With r2SCAN+rVV10, we obtain for the (103) surface of GaBi (space group P4/nmm) a work function of 4.2 eV.